Computed values

Within r2SCAN, As on Ga's site next to Cu on Ga's site in zinc-blende GaAs [F-43m] (charge 0) is found to have a Bader charge on a single As atom at 1.4 Å from the defect centre of -0.33 e, a Bader charge on a single As atom at 2.0 Å from the defect centre of 0.07 e, a ⟨q_Bader⟩ over 2 As atoms at 3.1 Å from the defect centre of -0.59 e, a ⟨q_Bader⟩ over 2 As atoms at 3.2 Å from the defect centre of -0.44 e, a ⟨q_Bader⟩ over 2 Ga atoms at 3.4 Å from the defect centre of 0.65 e and a ⟨q_Bader⟩ over 2 Ga atoms at 3.5 Å from the defect centre of 0.65 e.